Formula & Space group & Case & Theory & Result \\
\hline
hexagonal YGaO$_3$ & P6$_3$cm & temperature: 300 & HSE06 & lattice thermal conductivity along the most conductive direction at 300 K from the Boltzmann transport equation with HSE06 13.48 W/m-K; mean phonon thermal conductivity κ$_{ph}$ at 300 K for isotopically pure material (Boltzmann transport, HSE06) 10.43 W/m-K; 4ph share of the total scattering rate of heat-carrying phonons at 300 K (HSE06 phonon BTE) 4.0 %; phonon mean free path at 50% cumulative lattice thermal conductivity at 300 K (BTE, HSE06) 89.9 nm; lattice thermal conductivity κ$_a$ at 300 K (Boltzmann transport, HSE06 hybrid functional) 8.75 W/m-K; HSE06 phonon thermal conductivity in the b direction at 300 K from Boltzmann transport theory 8.75 W/m-K \\
MgZn$_3$O$_4$ & R3m & - & HSE06 & lattice thermal conductivity along the most conductive direction at 300 K from the Boltzmann transport equation with HSE06 40.88 W/m-K \\